| compound | space group | case | experiment | theory | remark | calculated band gap [eV] |
|---|---|---|---|---|---|---|
| Y$_2$Sc$_2$AlN$_5$ | C2/m, no. 12 | - | - | TASK | - | 1.15 |
| Ru3Rh2CoAl6 | Immm | (001) surface, 12.5 Å film | - | DFT-PBEsol | - | 0.00 |
| LaH2F | P63mc | - | - | DD-r2SCANH | - | 4.50 |
| vanadium | - | slab cut parallel to the (111) plane, ≈8-Å-thick layer | - | rVV10+SOC | - | 0.00 |
| InAl$_5$As$_6$ | Pm, no. 6 | - | - | DFT-PBEsol | - | 1.22 |
| Ca2PtAu | P21/m | (010) surface, 6.6 Å film | - | DFT-HSE06 | - | 0.00 |
| D022 niobium trialuminide (100) surface | - | 9.6 Å thick film | bulk NbAl3 (tI8 (Al3Ti type), I4/mmm): band gap 0 eV (a metal, no gap) | vdW-DF-cx | - | 0.00 |
| SrPb$_2$O$_2$Cl$_2$ | C2/m, no. 12 | - | - | TASK | - | 3.83 |
| MgAg$_2$SiTe$_2$S$_2$ | C2, no. 5 | - | - | DFT-HSE06 | - | 1.99 |
| NbMoW$_6$ | Pmmm, no. 47 | - | - | HSE12s | - | 0.00 |
| MnRu$_2$As (110) surface | Fm$\bar{3}$m, no. 225 | 6.3 Å thick film | - | DFT (LDA) | - | 0.00 |
| RbKNaSb (10$\bar{1}$0) surface | P$\bar{3}$m1, no. 164 | 14.6 Å thick film | - | DFT-r2SCAN | doubtful: the gap is so narrow that the bands may be crossed or inverted | 0.03 |
| Ru$_2$Cu$_3$Al$_5$ | C2/m, no. 12 | - | - | HSE03 | - | 0.00 |
| Zr$_3$CoNi$_2$Al$_3$ (10$\bar{1}$0) surface | P$\bar{6}$2m, no. 189 | 5.9 Å thick film | - | r2SCAN+rVV10 | - | 0.00 |
| CaMg$_4$Ag$_2$ (001) surface | P4$_2$/mnm, no. 136 | 4.5 Å thick film | - | DFT-HSE06 | - | 0.00 |
| Sr$_3$AsBi | Pmmn, no. 59 | - | - | DFT-PBEsol | - | 0.66 |
| HfSc2Ru2Ga | I4/mmm | - | - | DFT-PBEsol | - | 0.00 |
| Pd$_5$Zn$_6$ (010) surface | C2/m, no. 12 | 12.8 Å thick film | - | DFT-r2SCAN | - | 0.00 |
| La$_2$Pd$_6$B (0001) surface | P$\bar{3}$m1, no. 164 | 5.3 Å thick film | - | DFT-HSE06 | - | 0.00 |
| TaNiSi (10$\bar{1}$1) surface | R$\bar{3}$m, no. 166 | 9.9 Å thick film | - | DFT-HSE06 | - | 0.00 |
| HfIn$_2$ (010) surface | Cmmm, no. 65 | 20.2 Å thick film | - | DFT-HSE06 | - | 0.00 |
| BaIn2Po4 | I422 | - | - | DFT (LDA) | - | 0.25 |
| LaHg$_2$ | - | slab cut parallel to the (11$\bar{2}$0) plane, approx. thickness 8 Å, Ga instead of the outermost Hg | - | DFT (LDA) | - | 0.00 |
| Hf$_2$TiCrN$_4$ (100) surface | I$\bar{4}$m2, no. 119 | 8.8 Å thick film | - | HSE03 | - | 0.00 |
| TaMoS$_3$Se | Cm, no. 8 | nanosheet, number of layers: 2 | - | HISS | - | 0.00 |
| Pd2In3 | P-3m1 | (11-20) surface, 4.5 Å film | - | DFT-HSE06 | - | 0.00 |
| BeMg$_3$S$_4$ | I$\bar{4}$2m, no. 121 | - | - | DFT-HSE06 | - | 4.52 |
| Rh$_3$Ni$_4$ | - | slab cut parallel to the (001) plane, around 12 Å thick, {100} surface in the parent cubic setting | - | HISS | - | 0.00 |
| BaPdMnGa | Cm, no. 8 | - | - | HSE12s | - | 0.00 |
| MgHg$_2$S$_3$ | Imm2, no. 44 | - | - | DFT-HSE06 | - | 1.50 |
| VCuAl | - | slab cut parallel to the (001) plane, ≈8-Å-thick layer | - | optB86b-vdW | - | 0.00 |
| Mn3Ga2Al2 | C2/m | (100) surface, 8.1 Å film | - | DFT-HSE06 | - | 0.00 |